Calculated properties

Calculations on the bcc tungsten (001) junction containing 3.3 oxygen atoms per square nanometre at the interface (written bottom/top, parallel close-packed rows) with PBEsol with spin–orbit coupling + Landauer transport (remark: the same calculation in r2SCAN missed its lab check on sharp joins of pure metals; an idealized interface) yield an ASR (area-specific resistance) of 0.671 fΩ m², a mean electron reflection probability of 35.5 % and an area-normalised Landauer conductance, G/A of 0.5286 ×10¹⁵ S/m². Calculations on the etch step (*Si)(*SiF)SiF2 + F(g) → (*Si)SiF3 + *SiF• (F• breaking the Si-Si chain bond; once the site has reacted with 1 F2) on Si(110), with one F on each top Si atom (1.25 nm² cell) with r²SCAN+rVV10 yield a length of the newly formed Si–F bond in the product of 1.58 Å. Calculations on an H atom (neighbours Zn at 1.65 Å (which has 3 O), In at 1.95 Å (5 O); nearest O at 2.64 and 2.67 Å) at interstitial H (charge -1; as H on metal; nearest metals Zn at 1.7 Å, In at 2.0 Å, Zn at 2.7 Å, In at 2.8 Å and Zn at 2.9 Å) in amorphous In-Zn mixed oxide with a molar In-to-Zn ratio of 1:2 with LAK on r²SCAN geometries (remark: such values missed their lab check, which had only other elements; a learned potential made the glass; usually not the lowest form at this charge; includes a lasting rearrangement of the glass) yield a ²H NMR quadrupolar coupling parameter C_Q of 0.071 MHz and a quadrupole asymmetry parameter η of 0.06. Calculations on wurtzite GaN co-doped with Sr (25% of cation sites) and Si (25% of cation sites) (zero stress, one Ga₂₄Sr₁₂Si₁₂N₄₈ special quasirandom structure (SQS)) with DFT (LDA) (remark: not checked against measurements) yield a static dielectric tensor component ε11 = ε22 at constant strain (3 ∥ c) of 12.84 and a static dielectric tensor component ε33 at fixed strain of 15.15. Calculations on an Al vacancy near the interface of SiO₂ on polar Al₀.₂₅Ga₀.₇₅N surfaces (0.6 Å into the Al0.25Ga0.75N from interface 1, the metal face, (0001), of Al0.25Ga0.75N against SiO2, at a site bonded to 3 N + 1 O) with HISS (remark: one site in one model; a metastable level in HSE06; a broken-symmetry spin state; the same calculation in HSE06 missed its lab check) yield an Et − Ev (0/-1), Al₀.₂₅Ga₀.₇₅N of 1.83 eV. Calculations on rock salt AlN with Be on 4.17% of the cation sites and Ti on 4.17% of the cation sites (stress-free, one quasi-random Al44Be2Ti2N48 cell) with HSE06 on r²SCAN+rVV10 geometries (remark: this method missed its lab check) yield a calculated band gap (counting any defect levels) of 3.0 eV. With r²SCAN+rVV10 on rev-vdW-DF2 geometries, we obtain for an ordered monolayer of the aminosilane C15H33NSi (O-H* + R-SiMe2(NMe2) → O-SiMe2R* + HNMe2, R = undec-10-enyl) on OH-covered (0001) face of α-Al₂O₃ bearing 15.3 bridging OH groups per square nanometre (coverage 2.04 molecules nm⁻², 2 per surface cell) (remark: this kind of calculation missed its lab check; such changes were mostly too negative) a coating-induced vacuum level shift without band bending of 0.57 eV. With HSE06 ΔSCF on r²SCAN geometries, we obtain for a Zn atom (neighbours O at 1.89, 2.09 and 2.11 Å; H at 1.67 Å; nearest metal Ga at 2.70 Å; 1.67 Å from the defect) at an O vacancy holding one H (charge -1; as H on metal; the missing O was bonded to 2 Ga and 1 Zn; nearest metals Ga at 1.4 Å, Ga at 1.8 Å, Zn at 2.8 Å, Ga at 3.2 Å and Ga at 3.3 Å) in amorphous Ga-Zn mixed oxide with a molar Ga-to-Zn ratio of 5:1 (remark: not checked against measurements; a learned potential made the glass; metals trap two of the electrons; without the cell's charged background, about 0.2 eV higher per unit of positive charge) a Zn 2p chemical shift in binding energy, referenced to the average of all Zn sites in the defect-free film of 0.18 eV. Calculations on CdTe (F-43m) at a substitutional As doping level of 9.0×10²⁰ cm⁻³ (Te-site dopant fraction x = 6.25%) (neutral dopant repeated periodically, cell clamped at the dopant-free r2SCAN+rVV10 lattice, SO coupling ignored) with HSE06 on r²SCAN geometries (remark: this method missed its lab check) yield a calculated band-gap change ΔEg for jellium hole doping of the pure host to the same carrier concentration of 0.003 eV, a blue shift of the absorption edge of the undoped host at the same hole concentration in jellium of 0.398 eV, an optical mass m_opt with the acceptors replaced by host atoms and jellium at the same hole count of 0.616 m_e and an unscreened intraband plasma energy ħω_p of the undoped host cell charged with an equal number of holes in jellium of 1.42 eV. With DFT-r2SCAN, we obtain for one Cl atom replacing one O atom in amorphous In-Zn oxide (In:Zn atomic ratio 1:3) (relative to half a molecule each of Cl₂ and O₂, electron chemical potential at the CBM, O site with original nearest neighbours Zn at 1.92, 2.15 Å and In at 2.17, 2.43 Å) (remark: a learned potential made the glass; not checked against measurements; one site in one model; includes a lasting rearrangement of the glass) a charged-state formation energy (q = +1) of 0.98 eV. With DFT-r2SCAN, we obtain for the point defect W_{Be} in wurtzite BeO (space group P6₃mc) (remark: this charge state isn't settled) a Bader charge on W for defect charge state q = +1 of 1.81 e and a Bader charge on W for defect charge state q = -4 of -1.47 e. With LAK on r²SCAN geometries, we obtain for an In atom (bonded to 6 O at 2.09 to 2.30 Å) in a-InGaZnO (In:Ga:Zn = 5:1:6) (pristine structure from quench run 7) (remark: such values missed their lab check, which had only other elements; a learned potential made the glass) a ¹¹⁵In quadrupolar coupling constant C_Q of -166 MHz. With RPBE//rev-vdW-DF2, we obtain for oxygen-assisted abstraction Ir(CH₂CHCH₂)(CO)₃* + O* → Ir(CO)₃* + CH₂CH(CH₂)O* on Ir(211) precovered with 7.7 O per nm² (periodic surface cell of 1.82 square nanometres) (remark: an adsorbed state may be short-lived; it may split as it lands; an earlier saddle may be higher) an ETS − EIS, with the reactants adsorbed separately as the initial state of 0.99 eV. Calculations on the formation of ZrF₃ and SiCl₃F from ZrF₄ and SiCl₃ via gas-phase abstraction with transition-state theory with Eckart tunneling on CCSD(T)//ωB97X-D3(BJ) (remark: not checked against measurements; its basis overbinds saddles with such heavy atoms, so the barrier is probably too low) yield a log10(k∞/cm³ molecule⁻¹ s⁻¹) at 100 °C of -18.1, a log10(k∞/cm³ molecule⁻¹ s⁻¹) at 200 °C of -17.4, a log10(k∞/cm³ molecule⁻¹ s⁻¹) at 300 °C of -16.9 and a log10(k∞/cm³ molecule⁻¹ s⁻¹) at 400 °C of -16.5. With rev-vdW-DF2//r²SCAN+rVV10, we obtain for the etch step *InF + HF(g) → *InF-F + H (on 1 As) (HF splitting its H-F bond; once the site has reacted with 1 HF) on clean In₀.₅Ga₀.₅As(110) surface (lateral cell size: 1.46 nm²) (remark: not checked against measurements; a higher saddle may lie on the way; other bonds change too; the alloy is an ordered stand-in; the product isn't quite the equation's; the saddle covers only a later part of the step; the saddle covers only part of the step) an Ea (reverse) of 0.40 eV. With DFT-r2SCAN, we obtain for a Ga atom (bonded to 4 O; 3.52 Å from the defect) at an O vacancy holding one H (charge -1; as H on metal; the missing O was bonded to 3 Ga; nearest metals Ga at 1.7 Å, Ga at 1.7 Å, Ga at 1.7 Å, Ga at 3.5 Å and Ga at 3.7 Å) in a-InGaZnO (In:Ga:Zn = 1:4:1) (remark: such values missed their lab check; a learned potential made the glass; metals trap two of the electrons, and in HSE06 such forms are almost never as stable as charge +1) a ⁷¹Ga quadrupolar coupling constant C_Q of 20.6 MHz and a quadrupole asymmetry parameter η of 0.29.